First-principles data

non-crystalline In₂O₃, In atom (bonded to 5 O at 2.03 to 2.37 Å), pristine structure from quench run 6 by r2SCAN (remark: such values missed their lab check, which had only other elements; a learned potential made the glass) => nuclear quadrupole interaction constant C_Q(¹¹⁵In) -347 MHz, asymmetry parameter of the nuclear quadrupole interaction 0.67